Co3Cu2Al2 (R3m), (11-20) surface, 6.5 Å film by MACE-MPA-0 (machine-learned potential) → surface formation energy 1.51 J/m²
HfTiN2 (P6_3/mmc, No. 194), (11-20) surface, 6.1 Å slab by mBEEF (remark: doubtful: it includes the strain energy of another functional's geometry) → surface formation energy 2.48 J/m²
Sc3SiTe2 (C2/m), (010) surface, 6.0 Å film by DFT-PBEsol → surface formation energy 1.49 J/m²
PtCu2Al (F-43m, No. 216), (110) surface, 4.2 Å slab by DFT-HSE06 (remark: doubtful: it includes the strain energy of another functional's geometry) → surface formation energy 1.44 J/m²
Ti6Al2C (Fm-3m, No. 225), (111) surface, 18.9 Å slab by SevenNet-0 (machine-learned potential) → surface formation energy 1.61 J/m²
HfTiMoCo (F-43m), (110) surface, 6.6 Å film by DFT-r2SCAN → surface formation energy 2.47 J/m²
Sr2ZnO3 (C2/c, No. 15), (001) surface, 5.9 Å slab by r²SCAN+D3(BJ)-ATM → surface formation energy 1.26 J/m²
LiAlH4 (I41/a), (001) surface, 10.4 Å film by rev-vdW-DF2 (remark: doubtful: it includes the strain energy of another functional's geometry) → surface formation energy 0.25 J/m²
Y4IrAg3 (P4/mmm, No. 123), (110) surface, 12.4 Å slab by vdW-DF-C09 (remark: doubtful: it includes the strain energy of another functional's geometry) → surface formation energy 1.41 J/m²
M-YTaO4 (C2/c), (110) surface, 14.2 Å film by DFT (LDA) (remark: doubtful: it includes the strain energy of another functional's geometry) → surface formation energy 1.32 J/m²
CaTaIr (P4/nmm, No. 129), (100) surface, 8.9 Å slab by DFT-PBEsol → surface formation energy 1.71 J/m²
BaCu2Si (P6_3/mmc, No. 194), (11-20) surface, 10.3 Å slab by SG4 (remark: doubtful: it includes the strain energy of another functional's geometry) → surface formation energy 1.00 J/m²